Simulation summary

Task: estimate the r2SCAN+rVV10 result for adsorbed MoCl5 on β-Si3N4(0001) terminated with 6.0 F plus 6.0 NH per nm² (0.67 intact molecules per nm²).
Answer: q_ads (Bader, net) 0.03 e, adsorption-induced change in vacuum level, ΔE_vac -0.22 eV and modulus of the adsorbate's Hirshfeld-projected spin magnetic moment 0.99 μB

Q: What does HSE06+D3(BJ)//r2SCAN+rVV10 give for a single Pt adatom on clean α-Al2O3(0001) (unreacted on the surface) (remark: the same calculation in r2SCAN+rVV10 missed its lab check)?
A: The adatom adsorption energy vs. free atom, sign chosen so that positive means bound is 2.24 eV.

Q: What does rev-vdW-DF2 give for solid Mo(C5H5)(CF3)(CO)3 (CF3 has SMILES F[C-](F)F) (molecular crystal, space group P1, 1 formula unit per primitive cell) (remark: this method missed its lab check on differences between like compounds)?
A: The ΔZPE of sublimation is -2.5 kJ/mol.

Task: estimate the r2SCAN on r2SCAN+rVV10 geometries result for hydrogen substituted on the oxygen site at the 180° domain wall on (010) in ferroelectric Pca2_1 HfO2 (no sign change of the tetragonal X2⁻ mode, polar layers in register, net charge +1, defect at fractional position (0.25, 0.25, 0.25) of the nonpolar parent, O site with CN = 4, wall area 53 Å² per defect, wall migration by the shift-inside path (O stays in its cation tetrahedron)) (remark: not checked against measurements; uncorrected for its images' field, which can attract the wall).
Answer: energy barrier for the DW to step through the point defect, easy direction of motion 0.074 eV, ΔE‡ of the domain-wall step through the defect, harder direction 0.440 eV, largest overall uphill energy for the domain wall to get past the defect, easier of the two directions 0.743 eV and overall migration barrier of the domain wall past the defect in the harder direction 0.743 eV

Q: What does ωB97M-V/SMD//B3LYP-D4 give for the first intermediate in the aqueous cleavage of the Ge-Ge bond of Ge(OH)3-GeH3 (a cluster model of germanium) by HF2⁻ (3 further explicit waters, etchant at 1 mol/L, associative path; at this point: adduct)?
A: The Wiberg bond index of the Ge–Ge bond to the leaving group is 0.90, the IAO net charge q(Ge) of the central atom is 1.37 e, the q_IAO(leaving Ge) is 0.24 e and the Wiberg bond index (WBI) for the new Ge-F bond is 0.40.

Q: What does rev-vdW-DF2 give for ring-opening reaction of cyclo[CCCCH(O)CH]* to adsorbed CCHCH(O)CC over Ru(10-15)?
A: The C–C separation in the transition state of the bond undergoing scission is 1.76 Å, the transition-state imaginary-mode wavenumber with immobile slab atoms, sign dropped is 369 cm^-1, the net charge on the adsorbate at the saddle point (Bader partitioning) is -1.54 e and the ZPE correction to Ea,fwd is -0.03 eV.

Task: estimate the r2SCAN meta-GGA result for an In atom (bonded to 5 O; 3.80 Å from the defect) at an O vacancy (charge +2; the missing O was bonded to 2 In and 2 Zn; nearest metals In at 2.4 Å, Zn at 2.4 Å, Zn at 2.5 Å, In at 2.7 Å and Ga at 3.4 Å) in reduced-density amorphous InGaZnO4 (ρ = 5.24 g cm⁻³) (remark: not checked against measurements; a learned potential made the glass; without the cell's charged background, about 0.2 eV higher per unit of positive charge; with the core hole its sign may differ).
Answer: ΔEB(In 1s, initial state) with respect to the pristine-film In average 0.23 eV and initial-state ΔBE(In 1s) vs. the same atom without the defect 0.32 eV

Task: estimate the PBEsol ΔSCF on r2SCAN geometries result for H_i-Ge_Si in diamond cubic Si (charge -1, atom: Ge with 4 Si at 2.41 to 2.58 Å, part of the defect) (remark: such values missed their lab check; one k-point can split like atoms by about 0.3 eV).
Answer: Ge 2p core-level binding energy shift relative to substitutional Ge on the Si site in charge state 0 -0.67 eV

Task: estimate the r2SCAN with HSE06 band edges result for interstitial Cu in alpha-AlF3 (space group R-3c) (with the pure elements as reservoirs) (remark: a lower state may be missing; not checked against measurements).
Answer: defect formation enthalpy with the Fermi energy at midgap 2.27 eV and thermodynamically stable charge state at EF = E_VBM + Eg/2 1 e

Q: What does HSE06 on r2SCAN geometries give for an In atom (bonded to 6 O; 3.76 Å from the defect) at an O vacancy holding two H (charge +2; as one H on metal and a hydroxyl; the missing O was bonded to 3 In; nearest metals In at 1.8 Å, In at 2.2 Å, In at 2.3 Å, In at 3.7 Å and In at 3.7 Å) in amorphous In-Ga oxide (In:Ga = 3:1) (remark: such values missed their lab check, which had only other elements; a learned potential made the glass)?
A: The QCC C_Q for In-115 is 198 MHz.

Task: estimate the HSE06 (partly with r2SCAN force constants) + T-matrix and Boltzmann transport result for Mo on Zn's site in wurtzite ZnO (space group P63mc) (charge +4, no free-carrier scattering, 1e20 defects/cm³) (remark: the same calculation in r2SCAN missed its lab check on dopants that give free carriers; the defect's scattering is probably a little low; the change in the bonds probably reaches beyond the atoms calculated; rough, as an atom is too loosely held to be harmonic).
Answer: average defect scattering rate of 1.5 THz phonons from the force-constant difference alone 140 ns⁻¹, average defect scattering rate of 2 THz phonons from the force-constant difference alone 200 ns⁻¹, average defect scattering rate of 3 THz phonons from the force-constant difference alone 150 ns⁻¹ and average defect scattering rate of 4 THz phonons from the force-constant difference alone 140 ns⁻¹

Task: estimate the r2SCAN meta-GGA result for a Ga atom (bonded to 5 O; 3.11 Å from the defect) at interstitial H (charge -1; as a hydroxyl; nearest metals Ga at 2.3 Å, Zn at 2.8 Å, Ga at 3.0 Å, Ga at 3.1 Å and Ga at 3.1 Å) in Ga-Zn-O in the amorphous phase (Ga:Zn at. ratio 5:1) (remark: not checked against measurements; a learned potential made the glass; metals trap two of the electrons, and in HSE06 such forms are almost never as stable as charge +1; without the cell's charged background, about 0.2 eV higher per unit of positive charge; with the core hole its sign may differ).
Answer: ΔEB(Ga 1s, initial state) with respect to the pristine-film Ga average -0.15 eV and initial-state ΔBE(Ga 1s) vs. the same atom without the defect 0.00 eV